Computed values

[HISS] an O vacancy with added 2 H near the interface of amorphous La2O3 on amorphous SiO2, 0.5 Å into the amorphous La2O3 from interface 1 (remark: one site in one model; a metastable level in HSE06; the passivant doesn't stay bonded at the defect; includes a wider rearrangement of the stack; an unsure charge correction; the same calculation in HSE06 missed its lab check): thermodynamic charge-state transition energy (+4/+3) measured from the valence band top of amorphous La2O3 = 4.07 eV, thermodynamic charge-state transition energy (+3/+2) measured from the valence band top of amorphous La2O3 = 1.76 eV
[PBEsol on HSE06 geometries] monoclinic HfO2 (space group P21/c), W(Hf)-V(Hf) pair, charge -3, spin 1/2, about C1 symmetry, nucleus: W with 7 O at 1.81 to 2.31 Å, part of the defect and with the most spin (remark: transition-metal guests' couplings missed their lab check; the orbital term is left out, and may be large; the isotropic part lacks core polarization): anisotropic ¹⁸³W hyperfine coupling constant b (A∥ = a + 2b) = -31.1 MHz
[r2SCAN with HSE06 band edges + a polaron self-interaction correction] ZrHfO4 (space group P21), point defect K(Hf), chemically ordered alloy (remark: a charge may not be stable; the host's gap may be too narrow; the carriers probably lie mostly on the host's atoms): triple acceptor level (2-/3-) above Ev = 1.69 eV, triple acceptor level (2-/3-) below Ec = 4.02 eV
[DFT (r2SCAN)] VN (space group P-6m2), Cd migration by the vacancy mechanism, on N's site, paired with a vacancy of N, rich limits set by the pure elements or spontaneous vacancies, ignoring other compounds (remark: this method missed its lab check; a structure wasn't relaxed in its final electronic state; an upper bound; diffusion in real samples may be far faster): activation energy for diffusion including vacancy formation in the vanadium-rich limit = 3.76 eV, activation energy for diffusion including vacancy formation in the nitrogen-rich limit = 6.47 eV
[PBE0-D3(BJ)/SMD//B3LYP-D4 with no outer waters] aqueous conversion of [Bi(C2H7NO)(OH)(H2O)3]²⁺ (pentagonal pyramidal, singlet, ligand bound by 1 alcohol OH and 1 amine N, protonated at coordinated alcohol O) to [Bi(C2H6NO)(H2O)4]²⁺ (pentagonal pyramidal, singlet, ligand bound by 1 alcohol O and 1 amine N), balanced by liquid water; ligand, in any protonation state: ethanolamine (remark: not checked against measurements): standard Gibbs free energy change at 25 °C = 0.7 kJ/mol
[LC-ωPBE-D3(BJ)/SMD//B3LYP-D4] OH⁻-mediated scission of the Si-O bond in Si(OH)3-OH, in water, 1 additional explicit water molecule(s), etchant 1 mol/L, associative pathway (remark: this method missed its lab check; the change with temperature is unreliable; with so few waters the barrier may be far off): log10 k (Eyring, per bond, k in s⁻¹, 80 °C, 1 M etchant) = 5.3
[PBEsol ΔSCF on r2SCAN+rVV10 geometries] β-Ga2O3 (010) surface without adsorbates, surface Ga atom (bonded to 3 O, and to Br of the adsorbate; 0.1 Å below the adsorbate-free surface's top heavy atom; Ga-O 1.76 to 1.87 Å, Ga-adsorbate Br 2.57 Å) beside reacted HBr (split into Br (on Ga) and H (on O)), coverage 0.73 × 10¹⁴ cm⁻² (remark: its lab check passed, but had no case like this; the surface is metastable, as it has a lower form; its calibration, in a metal, may not carry over; other products may be lower): Ga 2p3/2 BE (vs. E_vac of the adsorbate-free surface, one-point calibration to experiment) = 1123.07 eV
[LDA on rescaled PBEsol geometries] (3 7 5) TiN surface (space group Fm-3m), unreconstructed, vicinal to Ti-terminated (111), lowest-energy step-edge termination (PBEsol, midway chemical potentials), least-coordinated atom Ti with 3 neighbours, 1 excess N atom per period relative to bulk and terraces (remark: not checked against measurements): surface energy per unit area (chemical potentials midway between the pure elements' limits) = 3.65 J/m²
[rev-vdW-DF2//r2SCAN+rVV10] NiCl2(10-14), ligand transfer Cl* + HBr → Br* + HCl, which hands Br to a top Ni atom (originally bonded to 5 Cl), 1.44 nm² cell (remark: r2SCAN+rVV10 missed its lab check on barriers; the saddle may be that of another motion): intrinsic activation energy (relative to the adsorbed reactant) = 1.15 eV, apparent activation barrier relative to the separated reactants = 0.82 eV, reverse reaction barrier with the products still adsorbed = 0.18 eV
[RPBE on rescaled r2SCAN geometries] Pd2Si (space group P-62m), one B atom captured by the Si monovacancy, energetically most favorable Si site, B adjacent to 9 Pd (remark: not checked against measurements; includes the vacancy's move to another kind of site): ZPE-uncorrected E_bind(B_i–vacancy) with attraction taken as positive = 1.33 eV, Eb(B–vacancy) for interstitial B (positive = bound, incl. r²SCAN ZPE) = 1.36 eV
[G0W0@ωB97X-D3(BJ)//ωB97X-D3(BJ)] gaseous W(SiMe3)F5, name: pentafluoro(trimethylsilyl)tungsten (remark: not checked against measurements): negative of the energy of occupied level 1 relative to vacuum, counted from the highest, degenerate levels grouped = 9.8 eV, negative of the energy of occupied level 2 relative to vacuum, counted from the highest, degenerate levels grouped = 11.7 eV, negative of the energy of occupied level 3 relative to vacuum, counted from the highest, degenerate levels grouped = 14.1 eV, negative of the energy of occupied level 4 relative to vacuum, counted from the highest, degenerate levels grouped = 14.1 eV, negative of the energy of occupied level 5 relative to vacuum, counted from the highest, degenerate levels grouped = 14.3 eV, negative of the energy of occupied level 6 relative to vacuum, counted from the highest, degenerate levels grouped = 14.3 eV
[LAK with a full core hole on r2SCAN geometries] In-Zn-O in the amorphous phase (In:Zn at. ratio 1:1), O atom (neighbours In at 2.01 Å (which has 4 O), In at 2.07 Å (6 O), In at 2.10 Å (6 O)), undefected host, quenched structure no. 7, broadening width 1 eV, energies corrected to reproduce the experimental peak in ZnO (remark: such values missed their lab check; a learned potential made the glass): E_onset (O K-edge, σ = 0.25 Mb) = 531.31 eV, O K-edge XAS intensity-weighted average energy (IWAE, 528–548 eV) = 538.21 eV, energy position of peak 1 of 4 in the O K-edge X-ray absorption near-edge structure = 533.8 eV, energy of the 2nd of 4 peaks in the O K-edge XANES = 537.0 eV, photon energy at the 3rd of 4 O K-edge absorption maxima = 538.9 eV, location of the 4th of 4 maxima in the O K-edge absorption cross-section = 544.3 eV